| Crystal | Space group | Functional | Relative coherence contribution to the lattice thermal conductivity at room temperature (r2SCAN) [%] | κL,max/κL,min at room temperature (r2SCAN, BTE) | κ_lat along the lowest-conductivity axis (T = 300 K, BTE, r²SCAN) [W/m-K] | Mean relative phonon linewidth at room temperature (r2SCAN) [%] | Average lattice thermal conductivity at room temperature from the Boltzmann transport equation with r2SCAN [W/m-K] |
|---|---|---|---|---|---|---|---|
| SrCa3O4 | Pm-3m | Boltzmann equation in r²SCAN | 3.29 | 1.00 | 10.97 | 2.9 | 10.97 |
| CuGa5S8 | C2 | Boltzmann equation in r²SCAN | 0.99 | 1.27 | 9.71 | 1.0 | 10.65 |